Simulation summary

r2SCAN predicts that rhombohedral sodium iron lead oxide (NaFePb2O6) in R3, rhombohedral has a formation enthalpy of -1.3 eV/atom.
SCAN predicts that tetragonal Ti-Hf-Au compound TiHfAu in P4/nmm, tetragonal has a formation enthalpy of -0.4 eV/atom.